DFT results

LiMgIn3P4 in I222 | r2SCAN+rVV10 | magnetic moment 0.00 μ_B/atom
MgSnVO3F3 in P21/c | HSE06 | calculated energy gap 2.85 eV
Ba2AsF in R-3m | HSE06 | calculated smallest valence-to-conduction band separation at the same k-point 1.77 eV | calculated Eg (with SOC) 1.60 eV
Bi2SbAsO8 in P-1 | r2SCAN+rVV10 | ΔEf -1.48 eV per atom
cubic zinc monosulfide, temperature: 300, grain: 20 | r²SCAN | lattice contribution to the c-axis thermal conductivity at room temperature from Boltzmann transport theory at the r2SCAN level 36.13 W/(m K) [measured: thermal conductivity 27 W/(m K) (m-ZnS grade)]
ordered Hg0.4Zn0.6S in C2 | r2SCANh | static dielectric constant κ 12.1
Co20Ga3B6 in Fm-3m | Meep, on r2SCAN | contrast of the reticle's dense line/space pattern 96.3 % | best focus (BF) difference between two pitches on the photomask 5.8 nm
AgAlGeTe4 in I-4 | HSE06+D3 | calculated smallest valence-to-conduction band separation at the same k-point 0.73 eV | density 5.80 g cm⁻³ | energy relative to competing phases 42 meV atom⁻¹